SrMnNiAs2 (I-4m2) | PBEsol+SOC | density of states within about 0.2 eV of the Fermi energy: 0.610 states/eV per atom | largest local magnetic moment (spin contribution): 2.875 Bohr magnetons | magnitude of the largest atomic orbital magnetic moment: 0.012 Bohr magnetons